Calculated properties

| compound | space group | system | theory | remark | energy of substitution [eV] |
|---|---|---|---|---|---|
| Mg2Rh5ZnB2 | P4/mbm | Cd substituting for Mg, 1 in 8 | r²SCAN+SOC | - | 1.07 |
| delafossite LaCuO2 | - | Lu_La, sublattice concentration 1/8 | DFT (PBEsol) | - | 0.15 |
| ordered Mg0.5Zn0.5Se | P3m1 | P_Se (next to 1 Mg and 3 Zn), sublattice concentration 1/18 | r2SCAN meta-GGA | - | 2.61 |
| SiSn | I-4 | As substituting for Si (next to 4 Si), 1 in 15 | r2SCAN meta-GGA | - | 0.79 |
| BaLa2Te4 | Cmcm | Bi substituting for Te (next to 2 Ba and 2 La), 1 in 16 | r²SCAN+D3(BJ)-ATM | doubtful: it includes the strain energy of another functional's geometry | 2.58 |
| FeSi-type PdAl | - | As_Pd, sublattice concentration 1/16 | optB88-vdW | doubtful: it includes the strain energy of another functional's geometry | 2.65 |
| Ag2 Si2 Y1 | I4/mmm | Sr_Y, sublattice concentration 1/5 | DFT (PBEsol) | - | 0.67 |
| thortveitite-type indium pyrosilicate | - | Hg_In, sublattice concentration 1/6 | r2SCAN meta-GGA | - | 5.32 |
| Sn1 Ti3 | Pm-3m | Cd_Sn, sublattice concentration 1/8 | DFT-LDA | doubtful: it includes the strain energy of another functional's geometry | 0.93 |
| Cu1 K1 Se1 | P6_3/mmc | As_Se, sublattice concentration 1/8 | r²SCAN+D4 | - | 1.41 |
| In3 S6 Sb1 | P2_1/m | Hf_Sb, sublattice concentration 1/4 | HSE06 hybrid DFT | doubtful: it includes the strain energy of another functional's geometry | -3.14 |
| Nb5V | C2/m | Ta substituting for Nb (site 3 of 3), 1 in 20 | DFT (PBEsol) | - | 0.02 |